DFT results

According to HSE06, Pd₈SeS (P4̄) (remark: doubtful: it includes the strain energy of another functional's geometry) has an energy of mixing from Pd4Se and Pd4S in the P-421c structure of 1.396 meV/atom.